Computed values

Ba2AuCuAs2 [P-6m2], (11-20) surface, 8.8 Å film / r2SCAN meta-GGA / surface energy: 0.68 J/m2